Simulation summary

formula & space group & system & theory & remark & highest-frequency Γ mode without LO–TO splitting [cm^-1] \\
\hline
TiN & - & biaxially strained by +3.6% in the (001) plane, cell otherwise fixed & SevenNet-l3i5 (machine-learned potential) & without LO-TO splitting & 462 \\
ZrTaSi2 & R-3m & - & PBE & without LO-TO splitting & 361 \\